* tetragonal NaLiCdTiO$_{4}$ (I$\bar{4}$): MS-PBEl (remark: doubtful: the cell and its end members may not have kept one structure) ΔH$_{mix}$ relative to Na$_{2}$CdTiO$_{4}$ (I$\bar{4}$) and Li$_{2}$CdTiO$_{4}$ (I$\bar{4}$) -2.001 meV per atom